An H atom (of a hydroxyl; nearest O at 0.973 and 2.43 Å; its O has Ga at 1.92 Å (which has 4 O), In at 2.15 Å (5 O)) at interstitial H (charge +1; as a hydroxyl; nearest metals Ga at 2.6 Å, In at 2.8 Å, Ga at 2.9 Å, Zn at 3.0 Å and Zn at 3.4 Å) in amorphous InGaZnO4 of low density (4.75 g/cm³) was studied in r²SCAN (remark: such values missed their lab check, which had only other elements; a learned potential made the glass), where its quadrupole coupling C_Q of ²H equals 0.277 MHz and its field-gradient asymmetry η equals 0.03.